First-principles data

formula & functional & shortest interfacial B–Ir bond, adsorbate B to surface Ir [angstrom] & B–H bond length in the adsorbate [angstrom] \\
\hline
BH on Ir(100) & rev-vdW-DF2 & 2.22 & 1.21 \\